Computed values

Calculations on the GaN (10−10)/AgMg (110) interface with r2SCAN+rVV10 with HSE06 band edges yield an E_c − E_F at the interface of 1.38 eV.

With HSE06 + spin-orbit coupling, we obtain for the InP–In0.625Al0.375As0.1875P0.8125 heterointerface, pseudomorphic on InP(001) a CBO (In0.625Al0.375As0.1875P0.8125 − InP) of 0.411 eV, a VBO (InP − In0.625Al0.375As0.1875P0.8125) of -0.007 eV, a theoretical band gap E_g of InP of 1.384 eV and a theoretical band gap E_g of In0.625Al0.375As0.1875P0.8125 of 1.788 eV.

With r2SCAN+rVV10, we obtain for ThO2 (111) [Fm-3m] grown on Al4C3 (0001) [R-3m] an interface separation energy of 0.66 J m⁻², a minimum interfacial distance of 1.93 Å and an interfacial dipole shift of -0.46 eV.

With r2SCAN with HSE06 band edges, we obtain for the interface between RhGe and Si (111) an E_c − E_F at the interface of 0.49 eV and an E_F − E_v at the interface of 0.63 eV.

With r2SCAN+rVV10, we obtain for P63mc BeO(11-20) on P63/mmc Ti(10-10) (remark: an idealized interface; this method failed its lab check) a clamped-ion inverse interface capacitance of -0.9 m²/F and a ΔEOT in the optical (ion-clamped) limit of -0.3 Å.

Calculations on CaSb2O6 (10-11) [P-31m] covered by SrSn (010) [Cmcm] with r2SCAN+rVV10 with HSE06 band edges (remark: this method failed a lab check: a barrier's change between two metals on one substrate) yield an E_c − E_F at the interface of 1.52 eV and an E_F − E_v at the interface of 3.29 eV.

With r2SCAN, we obtain for the interface between Nb3Au2 and AlSb (001) an interfacial energy per unit area (γ_int) of 0.84 J m⁻².

With r2SCAN+rVV10, we obtain for Ibam SiSe2(110) on R-3m CuAlO2(01-12) an interface separation energy of 0.27 J m⁻², a minimum interfacial distance of 2.89 Å and an interfacial dipole shift of -0.42 eV.

Calculations on TlSbTe2 (0001) [R-3m] grown on Ag3AsS4 (010) [Pmn2_1] with r2SCAN+rVV10 yield an interface separation energy of 0.33 J m⁻², a minimum interfacial distance of 2.98 Å and an interfacial dipole shift of -0.79 eV.

Calculations on a PbF2 (110) [Fm-3m]/PbSe (110) [Fm-3m] heterostructure with r2SCAN+rVV10 with HSE06 band edges yield a VBO (PbF2 − PbSe) of -2.92 eV.

With r2SCAN+rVV10 with HSE06 band edges, we obtain for RbTbSe2 (10-14) [R-3m] covered by TaNi3 (010) [Pmmn] (remark: this method failed a lab check: a barrier's change between two metals on one substrate; 4f levels left out) an E_c − E_F at the interface of 0.65 eV and an E_F − E_v at the interface of 1.89 eV.

With r2SCAN+rVV10, we obtain for RuSi (110) [P2_13] grown on GaN (110) [F-43m] an interface separation energy of 2.81 J m⁻², a minimum interfacial distance of 1.74 Å and an interfacial dipole shift of 0.80 eV.

With r2SCAN+rVV10 with HSE06 band edges, we obtain for a WSe2 (0001) [P6_3/mmc]/Mg2Sn (111) [Fm-3m] heterostructure a VBO (WSe2 − Mg2Sn) of -1.08 eV and a CBO (WSe2 − Mg2Sn) of 0.29 eV.

Calculations on the amorphous-SiO2/mostly crystalline HfO2 interface with an oxide layer of Dy and Li in a 50:50 ratio with r2SCAN with HSE06's opening (remark: a learned potential made the glass; 4f levels left out) yield a theoretical VBM-to-CBM gap of the slab of 4.966 eV.

Calculations on I-42d CuAlS2(110) on F-43m CuCl(110) with r2SCAN+rVV10 with dielectric-dependent hybrid r2SCAN band edges (remark: this method missed its lab check) yield a VBO (CuAlS2 − CuCl) of 0.15 eV and a CBO (CuAlS2 − CuCl) of 0.54 eV.

Calculations on Si2N2O (110) [Cmc2_1] covered by ZrGe (010) [Pnma] with r2SCAN+rVV10 with HSE06 band edges (remark: this method failed a lab check: a barrier's change between two metals on one substrate) yield an E_c − E_F at the interface of 3.69 eV and an E_F − E_v at the interface of 2.96 eV.

With HSE06 + spin-orbit coupling, we obtain for the Zn0.5Hg0.5S–Hg0.25Zn0.5Cd0.25S heterointerface, pseudomorphic on ZnSe(001) a CBO (Hg0.25Zn0.5Cd0.25S − Zn0.5Hg0.5S) of 0.289 eV, a VBO (Zn0.5Hg0.5S − Hg0.25Zn0.5Cd0.25S) of 0.149 eV, a theoretical band gap E_g of Zn0.5Hg0.5S of 1.580 eV and a theoretical band gap E_g of Hg0.25Zn0.5Cd0.25S of 2.018 eV.

With r2SCAN, we obtain for ZrNi on InP(001) an interfacial energy per unit area (γ_int) of -0.71 J m⁻².

With r2SCAN+rVV10, we obtain for the CaO (110)/Sc (0001) interface an interfacial separation of 2.43 Å.

With r2SCAN+rVV10 with HSE06 band edges, we obtain for an Y3TaO7 (110) [C222_1]/CaMg2As2 (0001) [P-3m1] heterostructure a VBO (Y3TaO7 − CaMg2As2) of -3.45 eV and a CBO (Y3TaO7 − CaMg2As2) of -0.23 eV.

Calculations on the β-Ga2O3–β-Al1.25In0.25Ga0.5O3 heterointerface, pseudomorphic on β-Ga2O3(001) with a dielectric-dependent hybrid + spin-orbit coupling (remark: this method failed a lab check: barrier for holes) yield a VBO (β-Ga2O3 − β-Al1.25In0.25Ga0.5O3) of 0.231 eV.

Calculations on LaZn on β-Ga2O3(100) with r2SCAN yield an interfacial energy per unit area (γ_int) of -4.12 J m⁻².

Calculations on KNbO3 (010) [Amm2] grown on CdZnTe2 (100) [P-4m2] [zincblende (110)] with r2SCAN+rVV10 yield an interface separation energy of 0.44 J m⁻², a minimum interfacial distance of 1.94 Å and an interfacial dipole shift of -1.63 eV.

With r2SCAN+rVV10 with HSE06 band edges, we obtain for the MgF2 (101)/Cr (110) interface an E_c − E_F at the interface of 2.85 eV.